DFT results

Within RPBE on rescaled r2SCAN geometries, C bound to the Si vacancy in hexagonal vanadium disilicide in P6222, #180 (remark: not checked against measurements) is found to have a base-10 logarithm of the number of vacancies per host atom needed to bind half of the carbon atoms at 100 °C of -24.8, a base-10 logarithm of the number of vacancies per host atom needed to bind half of the carbon atoms at 400 °C of -14.4 and a base-10 logarithm of the number of vacancies per host atom needed to bind half of the carbon atoms at 800 °C of -9.7.